Simulation summary

| Formula | Symmetry | Case | Theory | Electron-phonon resistivity at 300 K [uOhm cm] | observed |
|---|---|---|---|---|---|
| RuO2 (ruthenia) | P42/mnm | +2% biaxial strain parallel to (110) | GGA-PBEsol | 38 | unstrained RuO2 (P42/mnm): resistivity 50 μΩ cm (approximate value) |
| CaLu2AlO | P4/mmm | using the CaY2AlO cell parameters | GGA-PBEsol | 36 | - |
| LaScNi2Al4 | Amm2 | - | r²SCAN | 68 | - |
| Zr3InB4 | Pmmm | - | r²SCAN | 32 | - |
| Ti4Ga2CN | P-3m1 | - | r²SCAN | 33 | - |
| NbRuNiCu | Pmmm | - | GGA-PBEsol | 12 | - |
| Mo2GaC MAX phase | P63/mmc | - | GGA-PBEsol | 26 | - |
| Y2HfIn3 | P4/mmm | - | GGA-PBEsol | 30 | - |